Calculated properties

According to rVV10, a Se atom occupying a S lattice site (SeS) (site 3 of 6) in SnTaHfS6 (P3m1, trigonal) (1 out of 24) has a N(E) within ~0.4 eV of EF of 0.259 states/eV per atom. According to hybrid DFT (HSE06), Al8Pd4Sr (C2/m, monoclinic) has a N(E) within ~0.4 eV of EF of 0.235 states/eV per atom. At the DFT (PBEsol) level, a Co atom occupying a Ni lattice site (CoNi) (site 3 of 4) in Ni4PdFe4Mn (P4mm, tetragonal) (25% Co substitution) shows a N(E) within ~0.4 eV of EF of 1.010 states/eV per atom, a spin polarization P close to the Fermi level of -32.03 %, a net spin magnetization integrated over the cell of 17.77 μ_B and a largest on-site spin moment of 3.249 μ_B. At the hybrid DFT (HSE06) level, a H atom occupying an O lattice site (HO) (next to 1 Cu) in distrontium cuprate (Immm, orthorhombic) (1 out of 15) (remark: doubtful: the run may have ended in a false, metastable or unconverged electronic or spin state) shows a N(E) within ~0.4 eV of EF of 0.092 states/eV per atom. According to hybrid DFT (HSE06), a neutral vacancy on the Ag sublattice (VAg) (12-fold site) in Zn4Ag8Sc (C2/m, monoclinic) (26 atoms/cell) has a N(E) within ~0.4 eV of EF of 0.356 states/eV per atom. At the OFR2 level, Mn3Hf2Ge (R-3m, rhombohedral) shows a N(E) within ~0.4 eV of EF of 1.022 states/eV per atom, a spin polarization P close to the Fermi level of 33.07 % and a largest on-site spin moment of 0.891 μ_B. According to DFT (r2SCAN), a neutral Pt-on-Al antisite defect (PtAl) (next to 6 Al and 6 Cu) in Al3Cu3Pt (R3m, rhombohedral) (28 atoms/cell) has a N(E) within ~0.4 eV of EF of 0.355 states/eV per atom. At the MS-B86bl level, a neutral N interstitial defect (N_i) in Ag2Mg3Sr (P6/mmm, hexagonal) (36 atoms/cell) shows a N(E) within ~0.4 eV of EF of 0.463 states/eV per atom. According to DFT (r2SCAN), Si substituting for Ge (9-fold site) in Sc3Ni4Ge4 (Immm) (1 in 12) has a N(E) within ~0.4 eV of EF of 0.513 states/eV per atom. According to DFT (r2SCAN), a neutral Si vacancy in Ca2IrSi (R3m) (28-atom cell) has a N(E) within ~0.4 eV of EF of 0.620 states/eV per atom. At the DFT (PBEsol) level, a Ru atom occupying an Al lattice site (RuAl) (next to 8 Al and 3 Mn) in gamma2-Al8Mn5 (R3m, rhombohedral) (1 out of 16) (remark: doubtful) shows a N(E) within ~0.4 eV of EF of 0.673 states/eV per atom, a spin polarization P close to the Fermi level of -7.10 %, a net spin magnetization integrated over the cell of 5.404 μ_B and a largest on-site spin moment of 1.882 μ_B. According to r²SCAN+SOC, Mo4CrTaC4 (P2/m, monoclinic) has a N(E) within ~0.4 eV of EF of 0.556 states/eV per atom, a largest on-site spin moment of 2.322 μ_B, a max. abs. orbital moment on a single atom of 0.010 μ_B and a TaMo2C2–CrMo2C2 mixing energy (R-3m endmembers as reference) of 15.50 meV per atom.